Calculations on TaCuO3 (R-3c, rhombohedral) (temperature: 300) with DFT-HSE06 yield a lattice thermal conductivity in its best direction at 300 K by the Boltzmann equation in HSE06 of 6.25 W/(m K), a mean lattice thermal conductivity with one isotope of each element at 300 K by the Boltzmann equation in HSE06 of 5.64 W/(m K), a share of the heat-carrying phonons' scattering that is by four-phonon collisions at 300 K by the Boltzmann equation in HSE06 of 17.6 %, a free path beyond which half of the heat is carried at 300 K by the Boltzmann equation in HSE06 of 10.8 nm, a lattice thermal conductivity along a at 300 K by the Boltzmann equation in HSE06 of 5.30 W/(m K) and a lattice thermal conductivity along b at 300 K by the Boltzmann equation in HSE06 of 5.30 W/(m K).